According to SevenNet-l3i5 (machine-learned potential), tetragonal molybdenum disilicide(001) surface (7.8 Å film) has a surface energy γ of 1.7 J/m^2.

According to PET-OMat-S (machine-learned potential), MoSBr(001) surface in F-43m (5.0 Å film) has a surface energy γ of 0.2 J/m^2.

At the PBEsol level, ordered PbS0.5Se0.5(11-20) surface in R-3m (4.3 Å film) (remark: doubtful: it includes the strain energy of another functional's geometry) shows a surface energy γ of 0.3 J/m^2.

At the PET-OMAD-S (machine-learned potential) level, the (11-20) surface of HfZrN2 in P-6m2 (7.8 Å film) shows a surface energy γ of 2.5 J/m^2.

At the PBEsol level, NaCoOTe(11-20) surface in R3m (4.9 Å film) (remark: doubtful: the cells may differ in a second way, such as a distortion that only some of them made, so their differences needn't come from the stated change) shows a surface energy γ of 0.3 J/m^2.

At the PET-OMat-S (machine-learned potential) level, CoNiGeSi(100) surface in P21 (9.0 Å film) shows a surface energy γ of 1.1 J/m^2.

At the PBEsol level, HfSiC2(11-20) surface in R3m (5.0 Å film) (remark: doubtful: it includes the strain energy of another functional's geometry) shows a surface energy γ of 2.0 J/m^2.

According to PET-MAD-S 1.6 (machine-learned potential), Ti4C3N(11-20) surface in R-3m (6.1 Å film) has a surface energy γ of 3.6 J/m^2.

At the PET-MAD-S 1.6 (machine-learned potential) level, the (100) surface of Al2Cu in C2/m (6.7 Å film) shows a surface energy γ of 1.0 J/m^2.

According to MACE-MPA-0 (machine-learned potential), silver tantalate(11-20) surface in R-3c (8.2 Å film) has a surface energy γ of 0.9 J/m^2.

At the PET-OMAD-S (machine-learned potential) level, TaWC(11-20) surface in P3m1 (9.2 Å film) shows a surface energy γ of 3.6 J/m^2.

According to PBE, lithium bismuthide(10-10) surface in P63/mmc (8.3 Å film) has a surface energy γ of 0.9 J/m^2.

At the PBE level, the (010) surface of Mg2CdZnO4 in Cm (5.1 Å film) shows a surface energy γ of 1.0 J/m^2.

At the PBEsol level, Ni2Cu3(100) surface in C2/m (3.6 Å film) shows a surface energy γ of 2.2 J/m^2.

At the AM05 level, AuCuIn2(10-10) surface in P-3m1 (7.3 Å film) (remark: doubtful: it includes the strain energy of another functional's geometry) shows a surface energy γ of 0.9 J/m^2.

According to PET-OMAD-S (machine-learned potential), Sn2SbCl(11-20) surface in R-3m (6.7 Å film) has a surface energy γ of 0.5 J/m^2.

At the PET-OMat-S (machine-learned potential) level, the (11-20) surface of NaCuAs in P63/mmc (6.1 Å film) shows a surface energy γ of 0.7 J/m^2.

According to PBEsol, B20 RhSn(001) surface (10.3 Å film) has a surface energy γ of 1.2 J/m^2.

At the PBEsol level, the (11-20) surface of In2NP in R3m (3.8 Å film) shows a surface energy γ of 0.5 J/m^2.

At the r²SCAN level, the (110) surface of Ti in Fm-3m (14.3 Å film) (remark: doubtful: it includes the strain energy of another functional's geometry) shows a surface energy γ of 2.0 J/m^2. In the lab, Ti (P63/mmc) shows a mean surface energy of 1.7 J/m².

At the PBE level, ordered Hf0.5Zr0.5O2(100) surface in Pmmn (3.6 Å film) shows a surface energy γ of 0.8 J/m^2.

According to r²SCAN, Hf2N2O(101) surface in I4/mmm (11.2 Å film) has a surface energy γ of 1.2 J/m^2.

At the PBE+D3(BJ) level, zinc oxide(10-10) surface (11.2 Å film) (remark: doubtful: it includes the strain energy of another functional's geometry) shows a surface energy γ of 1.2 J/m^2.

According to revPBE+D3(BJ), the (10-10) surface of Cu2InGaO4 in P-3m1 (5.4 Å film) (remark: doubtful: it includes the strain energy of another functional's geometry) has a surface energy γ of 1.2 J/m^2.